Simulation summary

Ni replacing Rh in half-Heusler ScRhTe (1 in every 8 substituted) was studied in HSE06, where its theoretical widest gap near the Fermi level equals 0.970 eV and its theoretical gap between filled and empty levels equals 0.000 eV.